* P2/c lutetium tantalate (010) deposited on I-42d CaGeN2 (110): r²SCAN+rVV10 interfacial work of separation 1.53 J m⁻², shortest interatomic distance across the interface 2.07 angstrom, interfacial dipole energy 0.754 eV
* Im-3m potassium (110) deposited on P6_3/mmc Ti2GaN (10-10): r²SCAN+rVV10 interfacial work of separation 0.633 J m⁻², shortest interatomic distance across the interface 3.39 angstrom, work function of K minus that of Ti2GaN -1.59 eV
* F-43m aluminum phosphide (110) deposited on I-42m copper cadmium tin sulfide (103), coincidence cell 3: r²SCAN+rVV10 interfacial work of separation 1.11 J m⁻², shortest interatomic distance across the interface 2.20 angstrom, interfacial dipole energy 0.567 eV
* Fm-3m platinum (110) deposited on P2_1/m tantalum trisulfide (10-1): r²SCAN+rVV10 interfacial work of separation 1.39 J m⁻², shortest interatomic distance across the interface 2.12 angstrom, work function of Pt minus that of TaS3 0.507 eV
* P6/mmm aluminum diboride (10-12)/I-42m Cu2HgSiTe4 (001) Schottky contact: r²SCAN+rVV10 with HSE06 band edges (remark: this method failed a lab check: a barrier's change between two metals on one substrate) ΦBn 0.0107 eV, ΦBp 0.683 eV
* Fm-3m NaCl(110) on P-43m Cu3VSe4(110), fit 2: r²SCAN+rVV10 with HSE06 band edges valence-band offset (NaCl minus Cu3VSe4) -3.08 eV, conduction-band offset (NaCl minus Cu3VSe4) 1.91 eV
* Aea2 Si2CN4 (100) deposited on F-43m copper(I) iodide (110): r²SCAN+rVV10 interfacial work of separation 0.330 J m⁻², shortest interatomic distance across the interface 1.88 angstrom, interfacial dipole energy 0.0396 eV
* Fm-3m Ag(111) on Fm-3m K2O(111): r²SCAN+rVV10 (remark: this method failed a lab check: work of separation) interfacial work of separation 0.483 J m⁻²
* PdS2 on MgAl2Se4: HSE06 with r²SCAN's spin-orbit shift computed band gap of MgAl2Se4 2.10 eV, computed band gap of PdS2 2.21 eV
* Mg3Sn2O7 (#36): HSE06 with spin-orbit coupling where it matters, over all directions electron effective mass m* 0.33 m₀
* I4/mmm In(101) on P4/nmm LaSF(001): r²SCAN+rVV10 with HSE06 band edges (remark: this method failed a lab check: a barrier's change between two metals on one substrate) ΦBn -0.133 eV, ΦBp 2.49 eV
* Tl(0001) on K-ended KMgF3(001) (cubic perovskite structure): r²SCAN+rVV10 (remark: this method failed a lab check: a work of adhesion's change between two substrates) interfacial work of separation 0.250 J m⁻², min(W_sep, 2γ_metal) 0.254 J m⁻², contact angle θ 117 °
* Pm-3m FeCo (110) deposited on P4/mmm FeNi (100): r²SCAN+rVV10 interfacial work of separation 4.49 J m⁻², shortest interatomic distance across the interface 2.24 angstrom, work function of FeCo minus that of FeNi 0.499 eV
* Fm-3m platinum (111) deposited on R-3m magnesium cyanamide (01-12): r²SCAN+rVV10 (remark: this method failed a lab check: work of separation) interfacial work of separation 0.827 J m⁻²
* ZnInAsTe (#160): HSE computed band gap Eg 0.94 eV
* I-42m copper cadmium germanium selenide (001)/C2/m bismuth disulfide (10-1) heterojunction: r²SCAN+rVV10 with HSE06 band edges valence-band offset (Cu2CdGeSe4 minus BiS2) 0.716 eV, conduction-band offset (Cu2CdGeSe4 minus BiS2) 0.118 eV